Within PW6B95-D3(BJ)//ωB97X-D3(BJ), the reaction of Ta(CH3)3Cl2 with PH3 to form Ta(CH3)2(PH2)Cl2 and CH4 in the gas phase (remark: the same calculation in ωB97M-V missed its lab check on transition metals' reaction enthalpies) is found to have a reaction enthalpy at 298 K of -50.2 kJ/mol. the homogeneous gas reaction in which TiF4 and SiCl(CH3)3 swap ligands to yield TiClF3 and SiF(CH3)3 was studied in r2SCAN-D4//ωB97X-D3(BJ) (remark: not checked against measurements), where its reaction enthalpy at 298 K equals -13.9 kJ/mol. the gas-phase protolysis Ni(CH2CHCH2)2 + CH3CH2OH → Ni(CH2CHCH2)(CH3CH2O) + CH3CHCH2 was studied in PBE0-D3(BJ)//ωB97X-D3(BJ) (remark: the same calculation in ωB97M-V missed its lab check on transition metals' reaction enthalpies), where its reaction enthalpy at 298 K equals 64.3 kJ/mol. Within CCSD(T)//ωB97X-D3(BJ), the reaction of SiH2Cl2 with HBr to form SiH2BrCl and HCl in the gas phase is found to have a reaction enthalpy at 298 K of 4.5 kJ/mol. Within r2SCAN-D4//ωB97X-D3(BJ), the homogeneous gas reaction in which RuHF4 and AlH3 swap ligands to yield RuH2F3 and AlH2F (remark: not checked against measurements; a species has a lower, rearranged form; a species is a high-lying doublet, not what would really form) is found to have a reaction enthalpy at 298 K of -55.6 kJ/mol. the homogeneous gas reaction in which BH2CH3 and SiH4 swap ligands to yield BH3 and SiH3CH3 was studied in ωB97M-V//ωB97X-D3(BJ) (remark: not checked against measurements), where its reaction enthalpy at 298 K equals 15.4 kJ/mol, its Gibbs energy of reaction at 100 °C and 1 bar equals 18.7 kJ/mol, its Gibbs energy of reaction at 200 °C and 1 bar equals 19.4 kJ/mol, its Gibbs energy of reaction at 300 °C and 1 bar equals 20.1 kJ/mol and its Gibbs energy of reaction at 400 °C and 1 bar equals 20.8 kJ/mol. the gas-phase protolysis Rh(hfac)(CO)2 + CH3CH(CH3)OH → Rh(CH3CH(CH3)O)(CO)2 + Hhfac (Hhfac: hexafluoroacetylacetone (enol), hfac: hexafluoroacetylacetonate) was studied in ωB97M-V//ωB97X-D3(BJ) (remark: this method missed its lab check on transition metals' reaction enthalpies), where its reaction enthalpy at 298 K equals 134.4 kJ/mol, its Gibbs energy of reaction at 100 °C and 1 bar equals 130.2 kJ/mol, its Gibbs energy of reaction at 200 °C and 1 bar equals 129.1 kJ/mol, its Gibbs energy of reaction at 300 °C and 1 bar equals 127.9 kJ/mol and its Gibbs energy of reaction at 400 °C and 1 bar equals 126.8 kJ/mol. Within CCSD(T)//ωB97X-D3(BJ), the gas-phase ligand exchange via proton transfer PtCl2(CO)2 + (CH3)2NNH2 → Pt(CH3N(CH3)NH)Cl(CO)2 + HCl (remark: the same calculation in ωB97M-V missed its lab check on transition metals' reaction enthalpies) is found to have a reaction enthalpy at 298 K of 38.6 kJ/mol. the homogeneous gas reaction in which Nb(CH3)3Cl2 and Zn(C2H5)2 swap ligands to yield Nb(C2H5)(CH3)2Cl2 and Zn(C2H5)(CH3) was studied in ωB97M-V//ωB97X-D3(BJ) (remark: not checked against measurements), where its reaction enthalpy at 298 K equals -16.8 kJ/mol, its Gibbs energy of reaction at 100 °C and 1 bar equals -21.6 kJ/mol, its Gibbs energy of reaction at 200 °C and 1 bar equals -22.9 kJ/mol, its Gibbs energy of reaction at 300 °C and 1 bar equals -24.2 kJ/mol and its Gibbs energy of reaction at 400 °C and 1 bar equals -25.6 kJ/mol. Within PBE0-D3(BJ)//ωB97X-D3(BJ), the homogeneous gas reaction in which PtH2F4 and AlH3 swap ligands to yield PtH3F3 and AlH2F (remark: not checked against measurements; a species has a lower, rearranged form; strong spin-orbit coupling is left out) is found to have a reaction enthalpy at 298 K of 39.4 kJ/mol. Within PBE0-D3(BJ)//ωB97X-D3(BJ), the reaction of BCl2F with HF to form BClF2 and HCl in the gas phase is found to have a reaction enthalpy at 298 K of -60.4 kJ/mol. Within CCSD(T)//ωB97X-D3(BJ), the reaction of GeH4 with CH3SH to form GeH3SCH3 and H2 in the gas phase is found to have a reaction enthalpy at 298 K of -27.5 kJ/mol. Within r2SCAN-D4//ωB97X-D3(BJ), the gas-phase oxidative addition NbCp(CO)3 + SiH2Cl2 → NbH(SiHCl2)Cp(CO)3 (remark: the same calculation in ωB97M-V missed its lab check on transition metals' reaction enthalpies) is found to have a reaction enthalpy at 298 K of -118.1 kJ/mol. Within PW6B95-D3(BJ)//ωB97X-D3(BJ), the gas-phase addition reaction of VOCl3 with CH3OH giving V(CH3O)(OH)Cl3 (remark: not checked against measurements) is found to have a reaction enthalpy at 298 K of 34.1 kJ/mol. the ligand-exchange channel leading from SiH2(CH2CH3)(N(CH3)2) + Zn(C2H5)2 to SiH(CH2CH3)2(N(CH3)2) + ZnH(C2H5) in the gas phase was studied in ωB97M-V//ωB97X-D3(BJ) (remark: not checked against measurements), where its reaction enthalpy at 298 K equals -33.4 kJ/mol, its Gibbs energy of reaction at 100 °C and 1 bar equals -28.2 kJ/mol, its Gibbs energy of reaction at 200 °C and 1 bar equals -27.1 kJ/mol, its Gibbs energy of reaction at 300 °C and 1 bar equals -26.1 kJ/mol and its Gibbs energy of reaction at 400 °C and 1 bar equals -25.2 kJ/mol. Within CCSD(T)//ωB97X-D3(BJ), Al(CH3CH(CH3)O)(CH3)2(g) + CH3SH(g) → Al(CH3S)(CH3)2(g) + CH3CH(CH3)OH(g) is found to have a reaction enthalpy at 298 K of 33.9 kJ/mol. Within PBE0-D3(BJ)//ωB97X-D3(BJ), gas-phase abstraction from IrF6 by GeH3 to form IrF5 and GeH3F (remark: the same calculation in ωB97M-V missed its lab check on transition metals' reaction enthalpies; a ground state's spin is unsure; strong spin-orbit coupling is left out) is found to have a reaction enthalpy at 298 K of -186.8 kJ/mol. Within r2SCAN-D4//ωB97X-D3(BJ), the reaction of BCl3 with CH3CH2OH to form BCl2OCH2CH3 and HCl in the gas phase is found to have a reaction enthalpy at 298 K of -68.0 kJ/mol. Within ωB97M-V//ωB97X-D3(BJ), the reaction of VOCl3 with HCOOH to form VO(HCOO)Cl2 and HCl in the gas phase (remark: this method missed its lab check on transition metals' reaction enthalpies) is found to have a reaction enthalpy at 298 K of 19.9 kJ/mol, a Gibbs energy of reaction at 100 °C and 1 bar of 29.1 kJ/mol, a Gibbs energy of reaction at 200 °C and 1 bar of 31.4 kJ/mol, a Gibbs energy of reaction at 300 °C and 1 bar of 33.7 kJ/mol and a Gibbs energy of reaction at 400 °C and 1 bar of 35.8 kJ/mol. the gas-phase protolysis TaH2Cp2Cl + HCl → TaHCp2Cl2 + H2 was studied in PBE0-D3(BJ)//ωB97X-D3(BJ) (remark: the same calculation in ωB97M-V missed its lab check on transition metals' reaction enthalpies), where its reaction enthalpy at 298 K equals -73.8 kJ/mol. Within PBE0-D3(BJ)//ωB97X-D3(BJ), the reaction of Rh(NH2)Cl2 with NH3 to form Rh(NH2)2Cl and HCl in the gas phase (remark: the same calculation in ωB97M-V missed its lab check on transition metals' reaction enthalpies) is found to have a reaction enthalpy at 298 K of 34.3 kJ/mol. Within PW6B95-D3(BJ)//ωB97X-D3(BJ), the gas-phase abstraction Ir(acac)3 + CH3 → Ir(CH3C(O)CHC(CH2)O)(acac)2 + CH4 (acac: acetylacetonate) (remark: the same calculation in ωB97M-V missed its lab check on transition metals' reaction enthalpies) is found to have a reaction enthalpy at 298 K of -53.2 kJ/mol. Within PW6B95-D3(BJ)//ωB97X-D3(BJ), the reaction of InH(CH3)2 with H2 to form InH2(CH3) and CH4 in the gas phase is found to have a reaction enthalpy at 298 K of -38.5 kJ/mol. the gas-phase protolysis WOCl4 + CH3C(O)OH → WO(CH3C(O)O)Cl3 + HCl was studied in PW6B95-D3(BJ)//ωB97X-D3(BJ) (remark: the same calculation in ωB97M-V missed its lab check on transition metals' reaction enthalpies), where its reaction enthalpy at 298 K equals -15.8 kJ/mol. the gas-phase ligand exchange via proton transfer HfF4 + CH3CH(CH3)OH → Hf(CH3CH(CH3)O)F3 + HF was studied in PBE0-D3(BJ)//ωB97X-D3(BJ) (remark: the same calculation in ωB97M-V missed its lab check on transition metals' reaction enthalpies), where its reaction enthalpy at 298 K equals 25.0 kJ/mol. Within PW6B95-D3(BJ)//ωB97X-D3(BJ), the reaction of Hf(OH)2I2 with H2O to form Hf(OH)3I and HI in the gas phase (remark: the same calculation in ωB97M-V missed its lab check on transition metals' reaction enthalpies) is found to have a reaction enthalpy at 298 K of 16.3 kJ/mol. Within ωB97M-V//ωB97X-D3(BJ), the gas-phase reaction Sn(N(CH3)2)4 + HI → Sn(N(CH3)2)3I + HN(CH3)2 is found to have a reaction enthalpy at 298 K of -115.7 kJ/mol, a Gibbs energy of reaction at 100 °C and 1 bar of -125.9 kJ/mol, a Gibbs energy of reaction at 200 °C and 1 bar of -129.0 kJ/mol, a Gibbs energy of reaction at 300 °C and 1 bar of -131.9 kJ/mol and a Gibbs energy of reaction at 400 °C and 1 bar of -134.8 kJ/mol. Within CCSD(T)//ωB97X-D3(BJ), the gas-phase protolysis Zr(NH2)2F2 + NH3 → Zr(NH2)3F + HF (remark: the same calculation in ωB97M-V missed its lab check on transition metals' reaction enthalpies) is found to have a reaction enthalpy at 298 K of 110.4 kJ/mol. the homogeneous gas reaction in which Ti(CH3)3Cl and Al(CH3)3 swap ligands to yield Ti(CH3)4 and Al(CH3)2Cl was studied in CCSD(T)//ωB97X-D3(BJ) (remark: not checked against measurements), where its reaction enthalpy at 298 K equals 33.8 kJ/mol. the gas-phase protolysis TiCpCl3 + N2H4 → Ti(NH2NH)CpCl2 + HCl was studied in r2SCAN-D4//ωB97X-D3(BJ) (remark: the same calculation in ωB97M-V missed its lab check on transition metals' reaction enthalpies), where its reaction enthalpy at 298 K equals 16.0 kJ/mol. the gas-phase oxidative addition Rh(CH2CHCH2)(CO)2 + CH4 → RhH(CH2CHCH2)(CH3)(CO)2 was studied in r2SCAN-D4//ωB97X-D3(BJ) (remark: the same calculation in ωB97M-V missed its lab check on transition metals' reaction enthalpies; a species has a lower, rearranged form), where its reaction enthalpy at 298 K equals 104.0 kJ/mol. Within r2SCAN-D4//ωB97X-D3(BJ), the homogeneous gas reaction in which InF3 and SiCl4 swap ligands to yield InClF2 and SiCl3F (remark: not checked against measurements) is found to have a reaction enthalpy at 298 K of -112.8 kJ/mol.